W substituting for Si at the (131) twin boundary in C54 TiSi2 (2.74 solute atoms per nm², with a the shortest axis and c the longest) was studied in LAK + Landauer transport (remark: the same calculation in r2SCAN missed its lab check on pure metals' clean boundaries; may not be converged), where its solute-induced increase in specific grain boundary resistance equals 0.34 fΩ m², its resistance-area product equals 2.25 fΩ m², its ⟨R⟩, average electron reflection probability equals 58.6 % and its Landauer G/A equals 0.2603 ×10¹⁵ S/m².